DFT results

Within r2SCAN, a substitutional Cd impurity at the Ga site in Ir2ZnGa (Fm-3m) (1 in 8) is found to have a substitution energy of 2.00 eV.

Sr2CoReO6 (P2_1/c) was studied in r2SCAN (remark: not the ground state), where its largest spin moment on one atom equals 2.570 μB.

A neutral Ni-on-Co antisite (next to 8 Co, 2 Cu and 2 Ni) in Co4NiCu (R3) (24-atom cell) was studied in HSE06 (remark: doubtful: the cells may be in different spin or electronic states, so their differences needn't come from the stated change), where its density of states within about 0.4 eV of the Fermi level equals 0.255 states/eV per atom, its spin polarisation near the Fermi level equals -16.32 %, its net spin moment of the cell equals 33.28 μB and its largest spin moment on one atom equals 2.149 μB.

A neutral Mn-site vacancy in MnCO3 (manganese carbonate) (P2/c) (40-atom cell) was studied in r2SCAN+rVV10 (remark: not the ground state), where its net spin moment of the cell equals 33 μB and its largest spin moment on one atom equals 4.404 μB.

Within PET-OMat-S (machine-learned potential), the TiCoGe (100) surface (Pnma) (6.1 Å film) is found to have a surface energy of 1.98 J/m².

A (11-20) film of LiCeCu2P2 (about 8 Å thick) was studied in PBEsol (remark: doubtful), where its density of states within about 0.2 eV of the Fermi level equals 1.358 states/eV per atom.

Mn substituting for Cr in Sc2CrH6 (Fm-3m) (1 in 4) was studied in r2SCAN+rVV10 (remark: doubtful: the moment doesn't fit the electron count, so bands are partly filled on this k-mesh), where its net spin moment of the cell equals 0.556 μB and its largest spin moment on one atom equals 0.055 μB.

Within MEAM (force field), the (11-20) surface of PtNi3 (R-3m) (7.8 Å film) is found to have a surface energy of 1.93 J/m².

Within r2SCAN+SOC, the SrPt4Ga2 (001) surface (P4_2/mnm) (4.0 Å film) (remark: doubtful: it includes the strain energy of another functional's geometry) is found to have a surface energy of 1.34 J/m².

Within r2SCAN+SOC, CuIn (I4/m) is found to have a density of states within about 0.4 eV of the Fermi level of 0.344 states/eV per atom.

Within PBEsol, VInF3 (Pm-3m) is found to have a largest spin moment on one atom of 2.303 μB.

Within LDA, a substitutional Br impurity at the Te site (3-fold site) in Sn2Te3 (R-3m) (1 in 21) (remark: doubtful: it includes the strain energy of another functional's geometry) is found to have a substitution energy of -1.14 eV.

Within PET-OMat-S (machine-learned potential), a neutral Sb vacancy (site 1 of 4) in In2AlPSb2 (P3m1) (48-atom cell, from the pure elements) is found to have a defect formation energy of 1.90 eV.

the Rb2TiF5 (010) surface (Immm) (9.5 Å film) was studied in r2SCAN+D3(BJ)-ATM, where its calculated band gap equals 0.00 eV.

Within r2SCAN, a slab cut parallel to the (110) plane of Nb2WMo (about 9 Å thick, with Cr for the outermost Mo) is found to have a density of states within about 0.2 eV of the Fermi level of 0.884 states/eV per atom, a spin polarisation near the Fermi level of 0.44 % and a largest spin moment on one atom of 2.996 μB.

Within TASK, a substitutional W impurity at the Ta site in KLa2TaO6 (R3) (1 in 4) is found to have a net spin moment of the cell of 1 μB and a largest spin moment on one atom of 0.731 μB.

Within PBEsol, VRuIrGa (F-43m) is found to have a volume of 13.4 Å³ per atom.

the Heusler ScPd2In (110) surface (Fm-3m) (6.9 Å film) was studied in r2SCAN, where its mean distance to the nearest neighbour equals 2.737 Å, its distance between the film's outermost nuclei equals 4.881 Å and its shortest distance between two atoms equals 2.660 Å.

Within HSE06, neutral interstitial K in KAgRuF6 (P312) (27-atom cell, from the pure elements) (remark: doubtful: it includes the strain energy of another functional's geometry) is found to have a defect formation energy of -2.44 eV.

Within HSEsol, a sheet of NbMoS2Se2 (Cm) (1 layer) (remark: doubtful) is found to have a work function of 5.80 eV.

CdZn5S6 (Cm) was studied in r2SCAN, where its calculated widest gap near the Fermi level equals 2.418 eV and its calculated gap between filled and empty levels equals 2.418 eV.

A neutral Ag-site vacancy in Pt2AgSe4 (P2/m) (28-atom cell) was studied in PBE0-1/3 (remark: doubtful), where its net spin moment of the cell equals 0.000 μB and its largest spin moment on one atom equals 0.000 μB.

A neutral Ni-site vacancy in Ni2SnSb (P-6m2) (32-atom cell) was studied in mBEEF, where its density of states within about 0.4 eV of the Fermi level equals 0.477 states/eV per atom.

Within LDA, a neutral Mg interstitial in CaMg8Al4 (C2/m) (26-atom cell, from the pure elements) (remark: doubtful: it includes the strain energy of another functional's geometry) is found to have a defect formation energy of 1.54 eV.

A neutral S-on-Se antisite in a sheet of NbWS3Se (36-atom cell, from the pure elements) was studied in PBEsol, where its defect formation energy equals -0.44 eV.

Within SevenNet-l3i5 (machine-learned potential), a neutral Ba-site vacancy (site 1 of 2) in Ba3CaSe4 (P4/mmm) (32-atom cell, from the pure elements) is found to have a defect formation energy of 4.51 eV.

Within r2SCAN, ScInN2 (Pmc2_1) is found to have a volume of 14.9 Å³ per atom.

Within HSE06, the Pd5Sn (100) surface (C2/m) (16.5 Å film) (remark: doubtful: it includes the strain energy of another functional's geometry) is found to have a surface energy of 1.42 J/m².

Within vdW-DF-C09, Pt2AuCu9 (P4/mmm) is found to have a density of states within about 0.4 eV of the Fermi level of 0.324 states/eV per atom.

Within OFR2, RhPt4Cu7 (P-3m1) is found to have a density of states within about 0.4 eV of the Fermi level of 0.567 states/eV per atom.

Within r2SCAN, RbMoCl6 (R-3m) is found to have a net moment of 0.12 μB per atom.

The (100) surface of SrAgAl2Si (Imm2) (6.3 Å film) was studied in r2SCAN, where its work function equals 3.79 eV.